We ran transition-state theory on PBEsol with r2SCAN+rVV10's prefactor on a single Cr adatom on Al(110) (remark: the same calculation in r2SCAN+rVV10 missed its lab check on barriers; the adatom is metastable, as it's lower once it enters or rearranges the surface) and found that its jump rate per path in the next-easiest direction after the easiest at 25 °C is 1.7e-12 s⁻¹, its jump rate per path in the next-easiest direction after the easiest at 100 °C is 1.4e-07 s⁻¹, its jump rate per path in the next-easiest direction after the easiest at 250 °C is 0.057 s⁻¹ and its jump rate per path in the next-easiest direction after the easiest at 400 °C is 74 s⁻¹. When an individual Ag atom on an uncovered InP(110) substrate is calculated with transition-state theory on HSE06//r2SCAN+rVV10 with r2SCAN+rVV10's prefactor (remark: the same calculation in r2SCAN+rVV10 missed its lab check on barriers), the jump rate per path in the next-easiest direction after the easiest at 25 °C is 1.0 s⁻¹, the jump rate per path in the next-easiest direction after the easiest at 100 °C is 280 s⁻¹, the jump rate per path in the next-easiest direction after the easiest at 250 °C is 170000 s⁻¹ and the jump rate per path in the next-easiest direction after the easiest at 400 °C is 5.8e+06 s⁻¹. When a single S adatom on Cu(110) is calculated with transition-state theory on PBEsol with r2SCAN+rVV10's prefactor (remark: the same calculation in r2SCAN+rVV10 missed its lab check on barriers), the jump rate per path in the next-easiest direction after the easiest at 25 °C is 2.4e-06 s⁻¹, the jump rate per path in the next-easiest direction after the easiest at 100 °C is 0.010 s⁻¹, the jump rate per path in the next-easiest direction after the easiest at 250 °C is 130 s⁻¹ and the jump rate per path in the next-easiest direction after the easiest at 400 °C is 26000 s⁻¹. We ran transition-state theory on PBEsol with r2SCAN+rVV10's prefactor on an individual Au atom on an uncovered InAs(110) substrate (remark: the same calculation in r2SCAN+rVV10 missed its lab check on barriers; the search for paths was incomplete; the adatom is metastable, as it's lower once it enters or rearranges the surface; the saddle lies beneath the surface; the prefactor is assumed, and may be tenfold off) and found that its jump rate per path in the next-easiest direction after the easiest at 25 °C is 7.3 s⁻¹, its jump rate per path in the next-easiest direction after the easiest at 100 °C is 1300 s⁻¹, its jump rate per path in the next-easiest direction after the easiest at 250 °C is 480000 s⁻¹ and its jump rate per path in the next-easiest direction after the easiest at 400 °C is 1.3e+07 s⁻¹. We ran transition-state theory on rev-vdW-DF2 with r2SCAN+rVV10's prefactor on a single Ga adatom on Si(100)-(2×1), with one H on each dimer atom (remark: the same calculation in r2SCAN+rVV10 missed its lab check on barriers) and found that its jump rate per path in the next-easiest direction after the easiest at 25 °C is 3.9e+07 s⁻¹, its jump rate per path in the next-easiest direction after the easiest at 100 °C is 3.3e+08 s⁻¹, its jump rate per path in the next-easiest direction after the easiest at 250 °C is 3.7e+09 s⁻¹ and its jump rate per path in the next-easiest direction after the easiest at 400 °C is 1.4e+10 s⁻¹.